DFT results

reaction Ti(CH3CH(CH3)O)4(g) + 6 Al(CH3)2Cl(g) → Al3Ti(s) + 3 Al(CH3)Cl2(g) + 4 CH3CHCH2(g) + 4 CO(g) + 8 H2(g) + 5 CH3(g); ωB97M-V with measured sublimation enthalpies and rev-vdW-DF2's formation energy of the solid (remark: this method missed its lab check); reaction enthalpy at 298 K: 20.43 eV
the gas-phase dissociative ionization e⁻ + HfF3Cl → HfF3⁺ + Cl + 2 e⁻; CCSD(T)//ωB97X-D3(BJ) (remark: not checked against measurements); thermochemical threshold energy at 0 K: 13.32 eV
polar orthorhombic HfO2 (space group 29) with cation-site Sr at 3.12% and compensating O vacancies on 1.56% of the O sublattice, (001) film at 0% biaxial strain, one quasi-random Hf31SrO63 cell; r²SCAN+rVV10; mean Bader charge of Sr: 1.59 e; mean Bader charge of Hf: 2.73 e; mean Bader charge of O: -1.37 e
silicon, pair made of substitutional Ga and substitutional B, charge -1, spin 1/2, about C3v symmetry, nucleus: Si with 4 Si at 2.36 to 2.37 Å, 6.08 Å from the atom with the most spin, mean of 3 alike; HSE06 (remark: probably depends on the cell's size; the isotropic part lacks core polarization); isotropic ²⁹Si hyperfine coupling a: -5.49 MHz; axial ²⁹Si hyperfine coupling b (A∥ = a + 2b): -3.38 MHz
gas-phase reaction Ta(nPr)Cl4 → TaHCl4 + propene; CCSD(T)//PBE0-D3(BJ) (remark: not checked against measurements; the saddle lies below the separated products); activation enthalpy at 298 K (one step): 89.8 kJ/mol
isolated system of one neutral palladium atom and one neutral osmium atom, lowest electronic state found, relative to the separate atoms; scalar-relativistic ωB97M-V (remark: not checked against measurements); interaction energy (0.9 Å apart): 410.7 eV; interaction energy (1 Å apart): 247.7 eV
cubic MgNi2Sn (Fm-3m); LAK (remark: not checked against measurements); Fermi surface area summed over both spins: 37.1 Å⁻²; mean Fermi velocity: 6.99 ×10⁵ m/s; density of states at the Fermi level: 0.484 states/(eV atom)
aqueous cleavage of the Si-Si bond of Si(OH)-Si at a corner of a ten-atom cage cut from silicon and capped with H, as on a (111) face (a cluster model of silicon) by HF, 3 further explicit waters, etchant at 1 mol/L, associative path; r²SCAN-D4/SMD//B3LYP-D4 (remark: this method missed its lab check; in ωB97M-V/SMD it lies below a neighboring minimum, so is no barrier from that side); Gibbs energy of the first transition state relative to the separated reactants (Si-F forms and 2 H transfers, 25 °C): 54.1 kJ/mol
clean TiN(100), surface Ti atom (bonded to 5 N, and to Cl of the adsorbate; level with the adsorbate-free surface's top heavy atom; one of 4 alike) beside intact adsorbed ZrCl4, coverage 0.86 per nm²; RPBE ΔSCF on r²SCAN+rVV10 geometries (remark: its lab check passed, but had no case like this; its calibration, in a metal, may not carry over); core-level Ti 2p3/2 binding energy (from the Fermi level, calibrated to one measured line): 454.82 eV
wurtzite GaN with Sr on 4.17% of the cation sites and Hf on 4.17% of the cation sites, stress-free, one quasi-random Ga44Sr2Hf2N48 cell; r²SCAN (remark: not checked against measurements); static permittivity perpendicular to c (at fixed strain): 10.12; static permittivity along c (at fixed strain): 11.60
clean Si(001)-(2×1) with one P atom in the nearest equivalent top-layer site not bonded to the reaction site, reaction Si2H6(g) → Si2H5* + H* (dissociative adsorption) at the two atoms of one dimer (bare Si and bare Si), 2.36 nm² cell; rev-vdW-DF2//r²SCAN+rVV10 (remark: r2SCAN+rVV10 missed its lab check on barriers); activation barrier (from the adsorbed state): 0.31 eV; transition-state energy (relative to the separated reactants): -0.31 eV; reverse barrier: 2.06 eV; overall barrier (largest rise from any state to a later one): 0.31 eV
Fe_S in free-standing monolayer 2H-MoS2; HSE06 (remark: the spin is unsure; such sites, shapes and spins missed their lab check); net spin moment (charge 0): 4 μB
Ti in the fcc-Cu Σ9(111)/(-1-15)[1-10] asymmetric tilt GB, one solute atom per 1.00 nm²; r²SCAN (remark: only its sign was checked against measurements); Rice-Wang change in the work of separation per solute atom (negative if embrittling) (solute left where the cleavage finds it): 0.57 eV; change in the work of separation per area (solute left where the cleavage finds it): 0.09 J/m²
gaseous CoF(CO)3, name: tricarbonylfluorocobalt; ωB97M-V//ωB97X-D3(BJ) (remark: a ground state's spin is unsure); electronic energy of the singlet relative to the triplet: 0.50 eV
amorphous 1:1:4 indium-gallium-zinc oxide, Zn atom (bonded to 5 O; to 4 O without the defect; 3.38 Å from the defect) at interstitial H (charge -1; as a hydroxyl; nearest metals Zn at 2.2 Å, Zn at 2.3 Å, In at 2.5 Å, Zn at 2.7 Å and Zn at 2.9 Å); LAK on r²SCAN geometries (remark: such values missed their lab check; a learned potential made the glass; metals trap two of the electrons, and in HSE06 such forms are almost never as stable as charge +1; includes a lasting rearrangement of the glass); quadrupole coupling C_Q of ⁶⁷Zn: -12.4 MHz
atomic H on the ferromagnetic Ni(111) surface, 2.1 H atoms/nm², most stable site; r²SCAN+rVV10 on rescaled rev-vdW-DF2 geometries (remark: the same calculation in rev-vdW-DF2 missed its lab check on pure metals); adsorption energy (H taken from gaseous ½ H2, negative if exothermic): -0.59 eV
amorphous SiO2 with 4.1 F per nm², top Si atom (originally bonded to 3 O and 1 F) carrying 1 C2H5 (the surface has 1 F fewer), 1.45 nm² cell; r²SCAN+rVV10 (remark: one patch of a glass that a learned potential made); Bader charge of the Si atom: 3.25 e; total Bader charge of the ligands: -0.69 e; outward displacement of the Si atom: 0.07 Å; length of the Si atom's shortest bond to the surface: 1.63 Å; number of the Si atom's remaining bonds to the surface: 3
HNMe2 adsorbed on bare GaN(10-10), coverage 1.01 per nm², intact; r²SCAN+rVV10; deformation energy of the surface: 0.22 eV; deformation energy of the adsorbate: 0.07 eV; interaction energy of the deformed adsorbate and surface: -2.31 eV; nonlocal dispersion term of the adsorption energy: -0.31 eV
(Sc, V) co-doped monoclinic ZrO2 (P21/c) with 3.12% Sc and 3.12% V on the cation sites, stress-free, one quasi-random Zr30ScVO64 cell; LDA (remark: not checked against measurements); mean optical permittivity: 5.46
Hf0.5Zr0.5O2 with the monoclinic P21/c structure, Al acceptors on 6.25% of the cation sublattice, O-site vacancies (1.56%) providing charge compensation, clamped to the polar phase's (111) plane at +1% biaxial strain, in its own lowest orientation, one quasi-random Hf15Zr15Al2O63 cell; HSE06 on r²SCAN+rVV10 geometries (remark: not checked against measurements; the monoclinic phase is strongly distorted); calculated band gap (counting any defect levels): 5.52 eV
interstitial F at the coincidence interface of Si-terminated CoSi2(111) with Ti(0001), one solute atom per 0.86 nm², matched at 7:12 surface cells, rotated by 10.9°, Ti strained by -2.2% and -2.2%; r²SCAN (remark: not checked against measurements; an idealized interface, with no sites tried inside the Ti; the partner has distorted; the host has moments that may be an artifact; the interface was relaxed in a higher electronic state); segregation energy from an interstitial site in bulk CoSi2 (negative if bound) (most stable site): -4.56 eV
wz-Al0.75Sc0.25N with a cation-site Lu concentration of 2.08%, stress-free, one quasi-random Al35Sc12LuN48 cell; PBEsol (remark: the same calculation in r2SCAN+rVV10 missed its lab check); optical permittivity perpendicular to c: 5.27; optical permittivity along c: 5.53
alpha-alumina, Ta substitutional on Al, charge +2, no free-carrier scattering, 1e20 defects/cm³; HSE06 (partly with r²SCAN force constants) + T-matrix and Boltzmann transport (remark: the same calculation in r2SCAN missed its lab check on dopants that give free carriers); mean phonon-defect scattering rate from the mass change alone (2 THz): 4.2 ns⁻¹; mean phonon-defect scattering rate from the mass change alone (3 THz): 67 ns⁻¹; mean phonon-defect scattering rate from the mass change alone (4 THz): 550 ns⁻¹; mean phonon-defect scattering rate from the mass change alone (6 THz): 84 ns⁻¹; mean phonon-defect scattering rate from the mass change alone (8 THz): 69 ns⁻¹; mean phonon-defect scattering rate from the mass change alone (12 THz): 42 ns⁻¹
gaseous SiMe2(NMe2), name: (dimethylamido)dimethylsilicon; ωB97M-V//ωB97X-D3(BJ); Si 3p share of the extra electron's orbital in the relaxed anion: 60 %; Si 3s share of the extra electron's orbital in the relaxed anion: 20 %; H 1s share of the extra electron's orbital in the relaxed anion: 7 %; C 2p share of the extra electron's orbital in the relaxed anion: 7 %; root-mean-square radius of the extra electron's orbital in the relaxed anion: 1.9 Å
initially bare amorphous InGaZnO4, after adsorbing 6.0 HCl per nm², removal of one surface atom as GaCl3(g), 1.16 nm² cell; HSE06//r²SCAN+rVV10 (remark: not checked against measurements; a rebuilt layer, which a real surface needn't reach; an upper bound; one patch of a glass that a learned potential made); removal energy (at the easiest site found, with any ligands taken from the surface): 2.55 eV
surface-bound SiCl3F on silicon-terminated tetragonal MoSi2(112); optB88-vdW//rev-vdW-DF2 (remark: the same calculation in rev-vdW-DF2 missed its lab check on binding energies); harmonic free energy of adsorption at 10 Pa (200 °C): 0.72 eV; harmonic free energy of adsorption at 10 Pa (300 °C): 0.96 eV; harmonic free energy of adsorption at 10 Pa (400 °C): 1.19 eV
reaction H2* → 2 H* on Si-terminated CoSi2(111) precovered with 16.1 Si per nm², 1.12 nm² cell; r²SCAN+rVV10//rev-vdW-DF2 (remark: the same calculation in rev-vdW-DF2 missed its lab check on clean surfaces' barriers); activation barrier from the adsorbed reactant: 0.63 eV; reverse activation barrier from the separately adsorbed products: 1.64 eV; energy of the transition state relative to the gas-phase reactant: 0.59 eV
arsenic-doped germanium (Fd-3m) with a substitutional dopant concentration of 6.8×10²⁰ cm⁻³ (1.56 at.%), periodic array of neutral dopants, at the undoped r2SCAN lattice, conduction band edge taken at L; r²SCAN (remark: not checked against measurements); change from spin-orbit coupling in the Fermi level's depth in the band (undoped host with as many electrons in rigid bands): 0.000 eV
BuOH adsorbed on W(110), with half a layer of O in threefold hollows (2×1), coverage 0.88 per nm², intact; vdW-DF2; shortest bond from adsorbate O to surface W: 2.36 Å
gallium arsenide, pair made of an O substitutional on As and an As-on-Ga antisite defect, charge +1; r²SCAN (remark: such values missed their lab check; one k-point can split like atoms by about 0.3 eV); initial-state As 3d binding-energy shift from the perfect crystal (one atom 1.6 Å from the defect's centre): 1.33 eV; initial-state As 3d binding-energy shift from the perfect crystal (mean over 3 atoms 3.4 Å from the defect's centre): 0.67 eV; initial-state As 3d binding-energy shift from the perfect crystal (mean over 5 atoms 3.9 Å from the defect's centre): 0.26 eV; initial-state As 3d binding-energy shift from the perfect crystal (mean over 3 atoms 4.7 Å from the defect's centre): 0.14 eV
polar o-phase (Pca21) Hf0.5Zr0.5O2 (011) film with 8 layers of metal ions and vacuum on both sides, polar axis c, Hf and Zr in alternate planes, with 3 × (O replaced by NH) on each face per 37 Å² cell; r²SCAN+rVV10 (remark: not checked against measurements; it may have no barrier to the lower form; only metastable); mean bond length of N bound to 4 cations (inside the film): 2.14 Å; mean Bader charge of N bound to 4 cations (inside the film): -1.68 e
O-covered Mo(110) (0.50 ML, threefold sites, 2×1), Br atom (bonded to 3 Mo of the surface) of reacted HBr (split into Br (on Mo) and H (on Mo)), coverage 0.89 per nm²; r²SCAN ΔSCF on r²SCAN+rVV10 geometries (remark: not checked against measurements; other products may be lower); core-level Br 3d5/2 binding-energy shift (relative to Br bonded to H in gaseous HBr, after adding the adsorbate-free surface's work function): -3.15 eV; initial-state part of the Br 3d5/2 shift (relative to Br bonded to H in gaseous HBr, after adding the adsorbate-free surface's work function): 0.78 eV; final-state (screening) part of the Br 3d5/2 shift (relative to Br bonded to H in gaseous HBr, after adding the adsorbate-free surface's work function): -3.93 eV